DFT results

GGA-PBEsol run on L12 ScPt3 [Pm-3m], (221) surface finished: WF = 4.61 eV
r2SCAN+rVV10, against HSE06's band edges run on InAl2As3 [Cc], Ni at the In position (NiIn) finished: acceptor CTL w.r.t. VBM = 0.59 eV, deepest defect level measured from the nearest band edge = 0.59 eV
r²SCAN run on Zn7Rh(O2)8 [P-1] finished: ΔEf = -0.79 eV atom⁻¹
r2SCAN+U run on CrF3 [R-3c] finished: ΔEf = -3.04 eV atom⁻¹ [observed: formation enthalpy = -1113.9 kJ/mol (298 K)]
r²SCAN run on CeCuZnP2 [P3m1] finished: ρ = 5.82 g/cm3, decomposition energy ΔEd (compound minus competing phases) = -11 meV atom⁻¹, atomization energy per atom = 4.11 eV atom⁻¹, DOS at the Fermi level = 0.11 per eV per atom
r2SCAN+rVV10 run on AgMgGaTe3 (110) surface [Cc] finished: surface energy γ = 0.48 J m⁻²
G₀W₀@r2SCAN run on InAl2P3 [Cc] finished: one-shot GW band gap = 2.58 eV
r²SCAN run on Zr3GeO8 [I-42m] finished: B0 = 219 GPa
r²SCAN run on Hf48C12O12S [P1], nonmagnetic calculation finished: atomic volume = 15.7 Å³ per atom
GGA-PBEsol run on TiTa2C3 [Immm], Cu in dilute solid solution finished: Cu solution enthalpy = 2.36 eV, enthalpy of solution of Cu at saturation = 2.36 eV, Cu impurity relaxation volume Ω_rel = 8.3 Å^3, change in heat of solution ΔH_sol on going from the elemental reference to saturation = 0.00 eV
r2SCAN+rVV10 run on Rb2Sr(SeO3)2 [R-3m] finished: ρ = 3.15 g/cm3, decomposition energy ΔEd (compound minus competing phases) = 63 meV atom⁻¹, atomization energy per atom = 4.16 eV atom⁻¹
r2SCAN+rVV10 run on Ag2GeSe2S [Cmc21] finished: ρ = 5.54 g/cm3, decomposition energy ΔEd (compound minus competing phases) = 31 meV atom⁻¹, atomization energy per atom = 3.37 eV atom⁻¹
r²SCAN run on Ti6CN [P-31c] finished: ρ = 4.61 g/cm3, decomposition energy ΔEd (compound minus competing phases) = 58 meV atom⁻¹, atomization energy per atom = 5.84 eV atom⁻¹, DOS at the Fermi level = 0.75 per eV per atom
r2SCAN+rVV10 run on ZnIn2SnP4 (121) surface [I-4] finished: surface energy γ = 0.94 J m⁻²
r²SCAN run on BiMn2O6 [P-31m] finished: net magnetization = 0.58 Bohr magnetons per atom
r²SCAN run on BaLaMgRuO6 [I-4] finished: largest atomic magnetic moment = 1.54 μB, magnetic polarization J = 0.00 T, energy advantage of parallel spin alignment over the best alternative arrangement = -32 meV per magnetic atom
BEEF-vdW, on RPBE's structures run on Nb2GaC MAX phase [P63/mmc], (10-10) surface finished: H adsorption energy (BEEF-vdW) = -0.33 eV
r2SCAN+U+rVV10 run on Gd2Mo3O12 [C2/c], (021) surface finished: surface energy γ = 0.76 J m⁻²
r²SCAN run on gamma′-Ni3Al [Pm-3m], (110) surface finished: WF = 4.31 eV
r2SCAN+rVV10 run on AgPbSbTe3 [Imm2] finished: ΔEf = -0.20 eV atom⁻¹
r²SCAN run on Ni2PtGa (111) surface [P4/mmm] finished: H adsorption energy (r2SCAN) = -0.69 eV, adsorption energy of CO calculated with the r²SCAN functional = -1.973 eV, r2SCAN adsorption energy of H relative to that of CO = 1.28 eV
r2SCAN+rVV10 run on YZnPO [P4/nmm] finished: atomic volume = 16.1 Å³ per atom
r2SCAN+rVV10 run on Ba2VS4 [P2_1/m] finished: E_form of the lowest-energy stoichiometric antisite pair = 3.74 eV
the study of adsorption in HSE06 (starting from r2SCAN's structures) run on Zr2NbC2 (010) surface [C2/m] finished: E_ads(H) from HSE06 = -1.095 eV
GGA-PBEsol run on La2Ni2Ge [Immm], compare: mixture finished: V_PBEsol = 19.46 Å³ per atom, energy of formation ΔEf (GGA-PBEsol) = -0.562 eV atom⁻¹
r²SCAN run on HfW15C16 [Fmm2] finished: modulus of elasticity in shear = 265 GPa, modulus of elasticity = 647 GPa
r²SCAN run on Co(H2PO2)Cl·H2O [Pbca] finished: modulus of elasticity in shear = 9 GPa, modulus of elasticity = 23 GPa
r²SCAN run on Dy2Co2Ga [Immm] finished: ρ = 9.19 g/cm3, decomposition energy ΔEd (compound minus competing phases) = 37 meV atom⁻¹, DOS at the Fermi level = 0.42 per eV per atom
the study of doping limits (r2SCAN, against HSE06's band edges) run on zinc-blende BeS [F-43m] finished: CBM energy minus n-type Fermi-level pinning energy = 0.06 eV
r²SCAN run on Mn5Ga3 [Cmmm] finished: Wulff shape elongation = 1.05, Wulff shape flatness = 1.02, area-averaged γ of the equilibrium crystal shape (ECS) = 1.331 J m⁻², E_f of a 5 nm nanoparticle = -0.026 eV atom⁻¹, degree of sphericity of the equilibrium crystal habit = 0.92
r²SCAN run on scheelite-type CaZnF4 finished: ρ = 3.97 g/cm3, decomposition energy ΔEd (compound minus competing phases) = 13 meV atom⁻¹, atomization energy per atom = 4.58 eV atom⁻¹
PET-MAD, on structures that it relaxed and DFT didn't run on L21 Co2FeSi (110) surface (remark: on (110)) finished: H2 dissociation barrier starting from the gas-phase molecule, with energies and relaxed structures from a machine-learned interatomic potential = 0.00 eV